DFT-r2SCAN predicts that a (311) slab of tetragonal calcium palladium silicide (CaPd4Si2) (P42/mnm, #136) has a surface energy of 1.38 J/m2. DFT-r2SCAN predicts that the (111) surface of MnP-type NiSi (Pnma) (no spin) has a surface energy of 1.81 J/m2. DFT-r2SCAN gives monoclinic strontium germanide (Sr6Ge) (P21/c, #14) a density of 2.98 g/cm³, a cohesive energy of 2.36 eV/atom and a states at Fermi level of 0.42 per eV per atom. DFT-HSE06 gives tetragonal sodium strontium phosphide (NaSrP) (P4/nmm, #129) a calculated least direct gap of 1.94 eV. DFT-r2SCAN predicts that the (010) surface of PtIn3 (Immm) has a work function of 3.89 eV. DFT-r2SCAN predicts that a (11-20) slab of trigonal vanadium ruthenium silicide (VRu3Si2) (P-3m1, #164) has a surface energy of 1.98 J/m2. DFT-r2SCAN predicts that Mg3In2N4 (Pna21) (no spin) has a density of 4.75 g/cm³ and a cohesive energy of 3.74 eV/atom. DFT-r2SCAN gives rhombohedral Co-Ni-Cu compound Co3NiCu6 (R-3m, #166) (remark: the magnetic order is undecided) a net magnetic moment of 0.62 μB/atom. DFT-r2SCAN predicts that monoclinic strontium indium ruthenium oxide (SrInRuO5) (P21/c, #14) has a volume of 12.8 Å³/atom. DFT-r2SCAN gives orthorhombic copper nickel oxide (CuNiO3) (Imm2, #44) a formation energy of -0.76 eV/atom. r²SCAN+rVV10 predicts that trigonal CSb7 (P-3m1, #164) has a net magnetic moment of 0.00 μB/atom. r²SCAN+rVV10 gives trigonal sodium niobium selenide (Na3Nb2Se6) (P-31m, #162) a volume of 25.0 Å³/atom.